trigonal LiRh$_{3}$Zr$_{2}$ (space group P$\bar{3}$m1)
functional: DFT-r2SCAN
cell volume per atom: 16.1 Å^3/atom

(0001) trigonal Cu$_{8}$In surface (space group P$\bar{3}$1m)
functional: DFT-r2SCAN
surface energy: 1.11 J m⁻²

rhombohedral Ag$_{6}$O$_{8}$Te (space group R$\bar{3}$)
functional: r2SCAN+rVV10
formation enthalpy: -0.41 eV per atom

(100) tetragonal GaInSe$_{4}$Zn surface (space group I$\bar{4}$)
functional: DFT-r2SCAN
IP: 6.04 eV